{"formula": "Ge-terminated Si(001)-(2×1), clean apart from the reaction site, with Ge as the top atomic layer", "case": "reaction GeH2* → Ge* + H2(g) (elimination from an adsorbed fragment; the group's H leaves with one of its own H atoms) bridging the two atoms of one dimer (Ge and Ge), lateral cell area of 2.36 nm²", "xc": "transition-state theory on RPBE//r2SCAN+rVV10", "remark": "not checked against measurements; the surface rearranged as it relaxed", "log10 of the rate constant in s⁻¹ at 400 °C": 6.4, "log10 of the rate constant in s⁻¹ at 600 °C": 7.9, "log10 of the rate constant in s⁻¹ at 800 °C": 8.9, "log10 of the rate constant in s⁻¹ at 1000 °C": 9.5}